| compound | symmetry | system | functional | computed band-gap energy [eV] |
|---|---|---|---|---|
| Nb9Se | P4/nmm | no spin | r²SCAN+rVV10 | 0.00 |
| RbAg₂NbS₄ | Ama2, No. 40 | - | HSE06 | 2.72 |